Calculated properties

With HSE06, we obtain for a (101̄0) thin film of TiV₂ (thickness ≈ 13 Å, Zn substituted for the outermost V) a calculated band gap of 0.0 eV.

Calculations on a (100) film of Nb2Se (about 14 Å thick, with Ta for the outermost Nb) with PBEsol yield a calculated band gap of 0.0 eV.